Calculated properties

When Nb5Co4Ru2Pt (Imm2, no. 44) is calculated with r²SCAN, the avg. distance from Co to its 13 NNs is 2.803 Å. When Co5Pt3Ge4 (Pm, no. 6) is calculated with r²SCAN, the avg. distance from Co to its 13 NNs is 2.690 Å and the avg. distance from Pt to its 13 NNs is 2.737 Å.